Compound	Space group	Functional	Result
AlInBi2Se5	R3m	optB86b-vdW	calculated smallest direct band-gap energy Eg,dir 0.34 eV
AgCd(NO2)3	R3	r2SCAN	atomic volume 19.7 Å^3/atom